r2SCAN+rVV10 run on Zr₂CBr₂ MXene finished: formation energy = -1.46 eV per atom
r2SCAN meta-GGA run on Li8PbO6 (R-3) finished: formation energy = -1.85 eV per atom
r2SCAN meta-GGA run on GaNb₃HfC₃ (P3m1, no. 156) finished: formation energy = -0.77 eV per atom
r2SCAN meta-GGA run on TaLaSr₂O₆ (P2₁/c, no. 14) finished: formation energy = -3.37 eV per atom
r2SCAN meta-GGA run on BiTlO₂ (Pm, no. 6) finished: formation energy = -1.04 eV per atom
HSE06 hybrid DFT run on matlockite-type lead bromide fluoride finished: formation energy = -1.72 eV per atom
r2SCAN+rVV10 run on SnK₂Se₃ (Pnma, no. 62) finished: formation energy = -1.03 eV per atom
r2SCAN meta-GGA run on Cu₆S₅ (R3̄, no. 148), spin polarization neglected finished: formation energy = -0.04 eV per atom
r2SCAN+rVV10 run on Ag₂YLuS₄ (Imm2, no. 44) finished: formation energy = -1.52 eV per atom
r2SCAN meta-GGA run on Os₂SrO₆ (P3̄1m, no. 162) finished: formation energy = -1.67 eV per atom
r2SCAN meta-GGA run on TcMgLiSi (P4/nmm, no. 129) finished: formation energy = -0.20 eV per atom
r2SCAN meta-GGA run on Ba2Ti2SiO8 (Pc) finished: formation energy = -3.31 eV per atom